W3MoSi8 (space group Immm), (010) surface, 3.9 Å film | vdW-DF-cx | DOS near EF (about ±0.2 eV) 1.083 states/eV per atom
hcp Ni (space group P63/mmc), (0001) surface, 4.0 Å film | PBEsol | DOS near EF (about ±0.2 eV) 1.895 states/eV per atom | spin polarization near the Fermi level -81.40 % | maximum atom-resolved spin moment 0.742 μB
CrMn2Se3 (space group Immm) | PBEsol | DOS near EF (about ±0.2 eV) 0.484 states/eV per atom | spin polarization near the Fermi level -2.77 % | maximum atom-resolved spin moment 4.037 μB
MoP (molybdenum monophosphide) (space group P-6m2, hexagonal), (11-20) surface, 8.1 Å thick | LDA | DOS near EF (about ±0.2 eV) 0.970 states/eV per atom
MnP-type nickel monosilicide (space group Pnma, orthorhombic), (100) surface, 7.6 Å thick | LDA | DOS near EF (about ±0.2 eV) 0.556 states/eV per atom
TiNiSi2 (space group Pmmn, orthorhombic), (100) surface, 9.6 Å thick | PBEsol | DOS near EF (about ±0.2 eV) 0.581 states/eV per atom
η-AuSn4 (space group Ccce, orthorhombic), (001) surface, 9.8 Å thick | PBE (remark: doubtful) | DOS near EF (about ±0.2 eV) 0.471 states/eV per atom
Pt (platinum) (space group Fm-3m, cubic), (001) surface, 11.9 Å thick | MS2 (remark: doubtful) | DOS near EF (about ±0.2 eV) 1.869 states/eV per atom
LiBeIrCu (space group F-43m, cubic), (110) surface, 5.9 Å thick | PBE | DOS near EF (about ±0.2 eV) 0.415 states/eV per atom
B2 iron monoaluminide, (110) surface, 6.0 Å thick | PBEsol | DOS near EF (about ±0.2 eV) 1.236 states/eV per atom | spin polarization near the Fermi level -69.00 % | maximum atom-resolved spin moment 1.814 μB
ordered Hf0.6Zr0.4N (space group Immm, orthorhombic), (010) surface, 6.8 Å thick | r2SCAN | DOS near EF (about ±0.2 eV) 0.406 states/eV per atom
PtNiSi2 (space group Pmn21), (010) surface, 10.8 Å film | PBEsol | DOS near EF (about ±0.2 eV) 0.332 states/eV per atom